{"compound": "low-density amorphous InGaZnO4 (5.53 g/cm³)", "system": "Zn atom (bonded to 4 O; 3.24 Å from the defect) at an O vacancy holding one H (charge -1; as H on metal; the missing O was bonded to 1 Ga and 2 Zn; nearest metals Zn at 1.8 Å, Zn at 2.5 Å, Ga at 2.7 Å, Zn at 3.4 Å and Ga at 3.8 Å)", "method": "DFT-r2SCAN", "remark": "not checked against measurements; a learned potential made the glass; metals trap two of the electrons, and in HSE06 such forms are almost never as stable as charge +1; without the cell's charged background, about 0.2 eV higher per unit of positive charge; with the core hole its sign may differ", "initial-state contribution to the Zn 1s binding energy shift from the average over Zn atoms in the defect-free film [eV]": -0.26, "initial-state contribution to the Zn 1s binding energy shift, referenced to the same atom with no defect present [eV]": 0.15}
{"compound": "Al-site S at the [001] symmetric tilt Σ5 (210) boundary in the L1₂ intermetallic Al3Sc", "system": "energetically preferred site, 1.12 nm² of boundary area per solute atom", "method": "DFT-r2SCAN", "r_min(S–Al) measured from the solute [Å]": 2.26, "r_min(S–Sc) measured from the solute [Å]": 2.70, "V_Vor(S solute) [Å^3]": 17.0}
{"compound": "ScF3(100) (5-fold-coordinated site)", "system": "reaction ScCl3* → Sc vacancy + ScCl3(g) at a top Sc atom (originally bonded to 5 F), 1.62 nm² slab cell", "method": "ωB97M-V//r²SCAN+rVV10", "remark": "not checked against measurements; a state may be metastable; the vacancy's form may be peculiar to r2SCAN+rVV10", "energy change on desorption of the etch product [eV]": 5.29}
{"compound": "dissociation of adsorbed CH3CH into adsorbed CH3C and H on W(110)", "method": "harmonic transition-state theory on optB88-vdW//rev-vdW-DF2", "remark": "the same calculation in rev-vdW-DF2 missed its lab check on barriers", "log10 k_b (s⁻¹ per site, unit coverages) at 300 °C": 3.1}
{"compound": "a-In-Zn-O (cation ratio In:Zn = 1:5)", "system": "no defects, quench #1", "method": "HSE06 ΔSCF on r²SCAN geometries", "remark": "such values missed their lab check; a learned potential made the glass", "offset of the average oxygen 1s minus indium 3d binding-energy difference from the crystalline In2O3 value [eV]": -0.09, "offset of the average oxygen 1s minus zinc 2p binding-energy difference from the crystalline ZnO value [eV]": -0.35}
{"compound": "surface decomposition of SiHF3* to SiF3* + H* on the Si termination of TiSi2(111) in the C54 phase", "method": "optB88-vdW//rev-vdW-DF2", "remark": "the same calculation in rev-vdW-DF2 missed its lab check; a pose with a barely broken bond is lower; DFT didn't follow the whole path", "E_a from the adsorbed reactant [eV]": 0.31}
{"compound": "threefold-coordinated Ga with a dangling bond, bonded to two As and one O, near the interface of Al2O3 on the Ga-terminated GaAs(001) surface", "system": "0.8 Å into the GaAs from interface 1, the upper cation-terminated (001) face of GaAs against Al2O3, total charge -1, reaction: Ga-H + H in a bond of the channel → bare Ga + H2", "method": "r²SCAN + transition-state theory with a kT/h prefactor", "remark": "one path at one site in one model; the H2 is bound to the site; an end point may not be fully relaxed; the path dips below its start; not checked against measurements", "log10 of the ZPE-corrected forward rate constant in s⁻¹ at 125 °C": 0.1, "log10 of the ZPE-corrected forward rate constant in s⁻¹ at 400 °C": 5.6}
{"compound": "amorphous In-Ga-Zn-O (In:Ga:Zn = 10:1:1)", "system": "Ga atom (bonded to 5 O; 3.23 Å from the defect) at interstitial H (charge -1; as H on metal; nearest metals In at 1.8 Å, In at 2.0 Å, Ga at 3.2 Å, In at 3.3 Å and Zn at 3.5 Å)", "method": "LAK on r²SCAN geometries", "remark": "such values missed their lab check; a learned potential made the glass; usually not the lowest form at this charge", "nuclear quadrupole coupling constant C_Q of ⁷¹Ga [MHz]": -21.0}
{"compound": "Li2MgIn", "space_group": "Fm-3m", "method": "TASK", "remark": "not checked against measurements", "Sharvin conductance per unit area through the (001) plane [×10¹⁵ S/m²]": 0.578, "Sharvin conductance per unit area through the (110) plane [×10¹⁵ S/m²]": 0.596, "Sharvin conductance per unit area through the (111) plane [×10¹⁵ S/m²]": 0.615, "mean ballistic G/A, averaged over all planes [×10¹⁵ S/m²]": 0.598}
{"compound": "4H-SiC(0001), with one H on each top Si atom", "system": "band of the bend of SiH bonded to three C (6 modes per cell) at the reacting site after the step Si-H* + SiMe3(NMe2) → Si-SiMe3* + HNMe2, 1.0 nm² cell", "method": "DFT-PBEsol", "remark": "not checked against measurements; the product may have lower forms; less sure, as it couples to atoms that were held", "per-cell infrared absorption intensity for light polarized normal to the surface [km/mol]": 0.0}
{"compound": "hydroxylated α-cristobalite SiO2(101) with 4.9 single silanols per nm²", "system": "reaction O-Hf(NEtMe)3* + H2O + H2O → O-Hf(NEtMe)2(OH)* + HNEtMe + H2O (co-reactant's ligand exchange; following O-H* + Hf(NEtMe)4 → O-Hf(NEtMe)3* + HNEtMe; the grafted Hf is bonded to one O and one OH of the surface), in-plane supercell area 1.63 nm²", "method": "r²SCAN+rVV10", "d(H–O) at the TS (bond formed) [Å]": 1.42, "d(H–N) at the TS (bond formed) [Å]": 1.33, "d(Hf–O) at the TS (bond formed) [Å]": 2.28, "TS bond length of the shorter of the two O–H bonds that are cleaved [Å]": 1.06, "R(O-H) in the transition-state geometry, longer of the two bonds broken [Å]": 1.19, "transition-state interatomic distance of the Hf–N bond broken in the reaction [Å]": 2.21}
{"compound": "a-Si3N4 surface bearing 4.3 NH2 groups and 4.3 NH groups per nm²", "system": "MoO2Cl2 adsorbed on a full inhibitor layer of butanoic acid (bound by nPrCOOH + NH2* → C4H7O2* + NH3; 4.3 per nm²), less one molecule per cell,, in-plane cell area 1.16 nm²", "method": "transition-state theory on r²SCAN+rVV10", "remark": "not checked against measurements; one patch of a glass that a learned potential made; the slab has a lower form; with estimated vibrations", "Arrhenius parameter E_a of molecular desorption at 400 °C [eV]": 0.87, "lg(A/s⁻¹) for desorption of the undissociated molecule, T = 400 °C": 17.8, "log10 k_des (k_des in s⁻¹) for desorption of the intact molecule at 250 °C": 9.4, "log10 k_des (k_des in s⁻¹) for desorption of the intact molecule at 400 °C": 11.3, "log10 k_des (k_des in s⁻¹) for desorption of the intact molecule at 550 °C": 12.5}
{"compound": "Ti-doped monoclinic HfO2 (P21/c) with 25% of cation sites substituted", "system": "zero external stress, random alloy modelled by one Hf24Ti8O64 SQS", "method": "HSE06 on r²SCAN+rVV10 geometries", "remark": "not checked against measurements", "calculated E_g (counting any defect levels) [eV]": 4.3}
{"compound": "gaseous Hf(NH2)(NMe2)3", "system": "name: amidotris(dimethylamido)hafnium", "method": "r²SCAN-D4//ωB97X-D3(BJ)", "remark": "not checked against measurements", "vertical ionization potential [eV]": 7.01, "first adiabatic ionization energy [eV]": 6.62}
{"compound": "tetragonal TiPbO3", "system": "Zn at the Pb position", "method": "r²SCAN with HSE06 band edges", "highest thermodynamically stable charge state [e]": 1, "lowest stable net charge [e]": 0.00}
{"compound": "amorphous In-Ga-Zn oxide (In:Ga:Zn = 1:1:4)", "system": "O atom (bonded to 1 In and 3 Zn; 3.15 Å from the defect) at an O vacancy holding one H (charge -1; as H on metal; the missing O was bonded to 4 Zn; nearest metals Zn at 1.9 Å, Zn at 2.1 Å, Zn at 2.1 Å, Zn at 2.8 Å and Zn at 3.0 Å)", "method": "LAK on r²SCAN geometries", "remark": "such values missed their lab check; a learned potential made the glass; it may ionize in a larger cell; metals trap two of the electrons, and in HSE06 such forms are almost never as stable as charge +1; the sign means little, as η is near 1", "¹⁷O C_Q [MHz]": -3.41}
{"compound": "bare bixbyite-type In2O3(111)", "system": "reaction In(CH3COO)2* + CH3COOH(g) → In(CH3COO)3* + H* (on O) at a top In atom (originally bonded to 5 O), 1.78 nm² slab cell", "method": "HSE06-D3(BJ)//r²SCAN+rVV10", "remark": "not checked against measurements; a state may be metastable", "energy of reaction for ligand uptake [eV]": -1.61}
{"compound": "Mo(cyclo[C(CHCH3)CHCHCHCHCH])(PhEt) adsorbed on Mo(110) precovered with 4.6 CN per nm²", "system": "1.75 nm² cell, PhEt: ethylbenzene", "method": "rev-vdW-DF2", "remark": "this method missed its lab check on clean surfaces", "ΔE_f (vs. Mo(s), CH4(g), H2(g)) [eV]": 14.55}
{"compound": "HfZrO4", "space_group": "Pc", "system": "Al on Zr's site next to interstitial H, polar orthorhombic phase, Hf and Zr in alternate (001) planes, charge 0", "method": "DFT-r2SCAN", "atoms-in-molecules (AIM) charge of one oxygen atom 1.1 Å from the defect's center [e]": -1.45, "atoms-in-molecules (AIM) charge of one oxygen atom 2.0 Å from the defect's center [e]": -1.42, "atoms-in-molecules (AIM) charge of one oxygen atom 2.2 Å from the defect's center [e]": -1.29, "atoms-in-molecules (AIM) charge of one oxygen atom 2.3 Å from the defect's center [e]": -1.42, "atoms-in-molecules (AIM) charge of one oxygen atom 2.4 Å from the defect's center [e]": -1.40, "atoms-in-molecules (AIM) charge of one oxygen atom 2.5 Å from the defect's center [e]": -1.41}
{"compound": "amorphous In-Ga-Zn-O (In:Ga:Zn = 1:3:6)", "system": "H atom (neighbours Zn at 1.76 Å (which has 3 O), Zn at 1.80 Å (4 O); nearest O at 2.22 and 2.30 Å) with the most spin in its sphere at interstitial H (charge 0; as H on metal; nearest metals Zn at 1.8 Å, Zn at 1.8 Å, Ga at 2.4 Å, Ga at 2.7 Å and Zn at 3.0 Å)", "method": "HSE06 on r²SCAN geometries", "remark": "a learned potential made the glass; the structure isn't a minimum in HSE06; this form is never the stable one in HSE06", "spin-up minus spin-down s-electron count in the atomic PAW sphere [electrons]": 0.248}
{"compound": "monoclinic (P21/c) ZrO2 with Al on 6.25% of the cation sites and compensating vacancies on 1.56% of the O sites", "system": "clamped to the polar phase's (001) plane at -2% biaxial strain, in its own lowest orientation, one quasi-random Zr30Al2O63 cell", "method": "DFT-PBEsol", "remark": "not checked against measurements", "smallest of the three pseudocubic lattice parameters [Å]": 4.933, "b_pc (a_pc ≤ b_pc ≤ c_pc) [Å]": 5.136, "longest pseudocubic lattice parameter [Å]": 5.361}
{"compound": "reaction LaCl2I(g) + e⁻ → LaCl2⁻(g) + I(g)", "method": "CCSD(T)//ωB97X-D3(BJ)", "remark": "not checked against measurements; includes a large, rough spin-orbit shift", "reaction threshold energy from thermochemistry at 0 K [eV]": 2.36}
{"compound": "amorphous WO3 with 4.1 × 10¹⁴ OH/cm² (model of W native oxide)", "system": "bis(ethylcyclopentadienyl)ruthenium adsorbed on a full inhibitor layer of trimethoxy(propyl)silane (bound by Si(nPr)(OMe)3 + H* → SiC5H13O2* + CH4O; 2.0 per nm²), less one molecule per cell,, in-plane cell area 1.46 nm²", "method": "HSE06-D3(BJ)//r²SCAN+rVV10", "remark": "not checked against measurements; one patch of a glass that a learned potential made", "molecular ΔE_ads (negative for binding) [eV]": -1.17}
{"compound": "SiH3F adsorbed on Si-terminated tetragonal MoSi2(112)", "method": "rev-vdW-DF2", "remark": "this method missed its lab check", "adsorption energy, with more negative values meaning stronger binding [eV]": -0.29, "energy of formation from HF(g), SiH4(g) and H2(g) [eV]": -1.39}
{"compound": "gas-phase ion-pair formation e⁻ + GaMe2(PH3) → GaMe(PH3)⁺ + CH3⁻ + e⁻", "method": "ωB97M-V//ωB97X-D3(BJ)", "remark": "not checked against measurements", "reaction threshold energy from thermochemistry at 0 K [eV]": 8.44}
{"compound": "amorphous In-Ga-Zn-O (In:Ga:Zn = 5:1:6)", "system": "O atom (neighbours In at 2.06 Å (which has 6 O), In at 2.07 Å (5 O), Zn at 2.25 Å (5 O), In at 2.27 Å (6 O)), undefected host, quenched structure no. 1, broadening width 1 eV, energies corrected to reproduce the experimental peak in ZnO", "method": "r²SCAN with a full core hole", "remark": "not checked against measurements; a learned potential made the glass", "maximum cross-section σ_max of the 1st of 3 O K-edge absorption peaks [Mb]": 0.99, "absolute height of the 2nd of 3 peaks in the oxygen K-edge absorption spectrum [Mb]": 0.95, "peak absorption cross section σ_peak at the oxygen K edge (3rd peak out of 3) [Mb]": 0.95}
{"compound": "IrAl", "space_group": "Pm-3m", "system": "free-standing 1.21 nm diameter [110] nanowire, 36 atoms per repeat, as Al18Ir18", "method": "RPBE on rescaled r²SCAN geometries", "remark": "not checked against measurements", "formation energy per atom relative to the parent bulk crystal at 0 K [eV atom⁻¹]": 0.663, "excess energy normalized by the nominal surface area at 0 K [J/m^2]": 2.33}
{"compound": "bare Cu(111)", "system": "dichlorobis(cyclopentadienyl)hafnium adsorbed, 0.88 nm² cell", "method": "optB88-vdW//r²SCAN+rVV10", "remark": "not checked against measurements", "molecular ΔE_ads (negative for binding) [eV]": -0.94}
{"compound": "rutile-structured TiO2 with Ti-site Sn substitution (1 in 8 f.u.)", "system": "stress-free, space group C2/m, the ideal rutile cell's axes a ≤ b", "method": "DFT (LDA)", "remark": "the same calculation in r2SCAN+rVV10 missed its lab check; undoped rutile TiO2 comes out much too soft", "frequency of the a-polarised soft phonon [1/cm]": 34, "frequency of the b-polarised soft phonon [1/cm]": 34, "frequency of the soft mode polarized along c [1/cm]": 93, "soft-mode fraction of the ionic dielectric tensor component ε_ion,aa": 0.70, "relative contribution of the soft mode to the lattice dielectric constant along b": 0.70, "relative weight of the soft mode in the phonon part of the permittivity (E ∥ c)": 0.53}
{"compound": "Si(110), with one H on each top Si atom", "system": "reaction Si-H* + aniline → Si-NHPh* + H2, 1.25 nm² cell", "method": "optB88-vdW//r²SCAN+rVV10", "remark": "not checked against measurements", "reaction energy before product desorption, relative to the separated reactants [eV]": -0.60, "reaction energy including product desorption, relative to the separated reactants [eV]": -0.52, "gaseous product desorption energy [eV]": 0.09}
{"compound": "0.25 ML O(hcp)/Ru(0001)-(2×2)", "system": "C atom (bonded to 2 H, N and C; C-N 1.46 Å, C-C 1.51 Å; one of 2 alike) of intact adsorbed NEt3, surface coverage 0.99 nm⁻²", "method": "r²SCAN ΔSCF on r²SCAN+rVV10 geometries", "remark": "not checked against measurements", "core-level C 1s binding-energy shift (relative to C bonded to 2 H, N and C in gaseous NEt3, after adding the adsorbate-free surface's work function) [eV]": -0.48, "initial-state part of the C 1s shift (relative to C bonded to 2 H, N and C in gaseous NEt3, after adding the adsorbate-free surface's work function) [eV]": 1.37, "final-state (screening) part of the C 1s shift (relative to C bonded to 2 H, N and C in gaseous NEt3, after adding the adsorbate-free surface's work function) [eV]": -1.85}
{"compound": "hexagonal GaN", "system": "complex of F at an interstitial site and a vacancy on the Ga sublattice, charge +1, spin 3/2, about C3v symmetry, nucleus: F with 1 N at 1.46 Å, part of the defect, 2.58 Å from the atom with the most spin", "method": "r²SCAN on HSE06 geometries", "remark": "a state with opposed spins is lower; the ground state is unsure; in a test radical the isotropic part was over 25% off the all-electron value", "isotropic part of the fluorine-19 hyperfine coupling [MHz]": 179, "¹⁹F dipolar hyperfine coupling T (A∥ = A_iso + 2T) [MHz]": -13.3}